compound, symmetry, system, method, remark, result, experimental value
Ca3Mg2Li2P4, P-3m1, -, PBE0, -, calculated band gap 2.55 eV, -
Mg2Ge2P3As, Amm2, P1 order with 50% unlike pairs, DFT (LDA), -, calculated band gap 0.00 eV, -
Cs2InH5, P4/mmm, "+2% uniaxial strain along [110], other dimensions held", TASK, -, electron band mass 0.48 m_e, -
Zn2In3MnS8, R-3m, -, SevenNet-l3i5 (machine-learned potential), -, lowest ω_opt(Γ) (< 0 if imaginary) 41.41 cm-1, -
F2O6P2Si, "P-3, no. 147", -, PBEsol+D3, -, calculated band gap 6.61 eV, -
IN3Pb, "P21/m, no. 11", -, G0W0+BSE, -, median optical transition energy E_med 4.979 eV, -
CaCsP, "P4/nmm, no. 129", -, r2SCAN+D4, -, heat of formation -0.95 eV atom⁻¹, -
S3Sr, "Aea2, no. 41", -1.2% (001) biaxial strain, SevenNet-l3i5 (machine-learned potential), doubtful: it relaxed to a cell whose proportions differ from the given one's by over 8%, volume 25.7 Å³ per atom, -
Rh3MnAs4, Pm, -, MACE-MPA-0 (machine-learned potential), -, volume 15.8 Å³ per atom, -
AgCaITe, "R-3m, no. 166", -, rev-vdW-DF2, -, heat of formation -1.15 eV atom⁻¹, -
VW3, Immm, -, SevenNet-l3i5 (machine-learned potential), -, Hill-averaged shear modulus GH 73.64 GPa; Young's modulus E in the Hill approximation 203.9 GPa; Poisson's ratio (Voigt–Reuss–Hill average) 0.385; longitudinal sound velocity vl (polycrystalline) 4.936 km s⁻¹; polycrystalline shear wave velocity 2.138 km s⁻¹; Debye temperature derived from elastic moduli 288.2 K, -
CSe2, Pa-3, -, evGW0@r2SCAN, -, calculated band gap 4.69 eV, -
HfPt2Se8V, "P2/m, no. 10", (010)-layered antiferromagnetic order, rVV10, -, D(E) averaged from about 0.4 eV below to about 0.4 eV above EF 0.496 states/eV per atom; maximum spin magnetic moment on a single atom 1.239 μ_B; energy difference E − EFM (reference initialized as FM) 98.41 meV per V atom, -
Ir6MnMo, "P-6m2, no. 187", -, DFT (r2SCAN), not the ground state, volume 14.2 Å³ per atom, -
Al2In2N5Sc, "R3m, no. 160", "R3m ordering, 30% unlike pairs", DFT (r2SCAN), -, heat of formation -0.97 eV atom⁻¹, -
Ag2Al3Mo2Ni, "P4mm, no. 99", -, hybrid DFT (HSE06), without LO-TO splitting, highest-frequency Γ mode without LO–TO splitting 372 cm-1, -
B2 MnNi, "Pm-3m, no. 221", +0.5% (001) biaxial strain, DFT-PBEsol, -, density 7.989 g/cm3; average nearest-neighbour interatomic distance 2.485 Å; shortest Ni–X distance (X in the first shell) 2.485 Å; longest Ni–X distance (X = first-shell neighbor) 2.485 Å; lattice strain perpendicular to the (001) planes -1.026 %, -
scheelite-type O4VY, -, -4.5% axial strain along [001] at fixed cross-section, DD-RSH-CAM, -, calculated min. direct gap 5.745 eV, "unstrained O4VY (I41/amd): optical gap = 4.0 eV (absorption edge, approximate)"
O2S, "P21, no. 4", 1.5 GPa, r2SCAN+D3(BJ), -, calculated min. direct gap 3.043 eV, -
ClTeY, -, 2D sheet, DFT (r2SCAN), doubtful, ionization energy 6.40 eV, -
Fe2MnNi8, "C2/m, no. 12", +3.6% axial strain along [100] at fixed cross-section, DFT (r2SCAN), -, magnetic moment 1.35 Bohr magnetons per atom, -
Rb2CuAuCl2Br4, I4/mmm, -, evGW0@PBEsol, -, calculated min. direct gap 1.246 eV, -
Zn2SeS, Pmc21, -, GW (G0W0 from PBEsol), -, strong optical absorption onset E_onset at 10 μm⁻¹ 4.155 eV; R at 589 nm 18.49 %; index of refraction at 589 nm 2.509; extinction coefficient at 589 nm 0.000; index of refraction at 193 nm 2.612; extinction coefficient at 193 nm 1.850, -
HI2Sc, "R3m, no. 160", "[1-100], [0001] shear strain component = +3%", mBJ, doubtful, electron band mass 1.41 m_e, -